Q: What does DFT-r2SCAN give for Pb2BiSbO8 (space group Cmmm)?
A: The electron mass (along b) is 0.35 m_e, the electron mass (along a) is 1.0 m_e and the electron mass (along c) is 1.2 m_e.

Task: estimate the DFT-r2SCAN result for monoclinic IrO6TiY (space group No. 15).
Answer: electron mass (along b) 4.5 m_e and electron mass (along a) 5.1 m_e

Q: What does r²SCAN+U+rVV10 give for tetragonal FeI4Li (space group No. 112)?
A: The electron mass (in the ab plane) is 8.1 m_e.

Task: estimate the DFT-r2SCAN result for Na2AgRhF8 (space group Cmmm).
Answer: electron mass (along b) 31 m_e and electron mass (along a) 34 m_e

Task: estimate the r²SCAN+rVV10 result for orthorhombic LiNpRbS3 (space group No. 63).
Answer: electron mass (along a) 5.0 m_e and electron mass (along c) 14 m_e

Task: estimate the DFT-r2SCAN result for monoclinic CaF5Lu (space group No. 15).
Answer: electron mass (at 6° from c) 0.87 m_e and electron mass (across that direction) 0.70 m_e

Q: What does DFT-r2SCAN give for tetragonal strontium copper oxychloride (space group No. 139)?
A: The electron mass (in the ab plane) is 0.74 m_e.

Task: estimate the r²SCAN+rVV10 result for orthorhombic BaCl4Zn (space group No. 60).
Answer: electron mass (along a) 0.41 m_e, electron mass (along b) 0.54 m_e and electron mass (along c) 0.61 m_e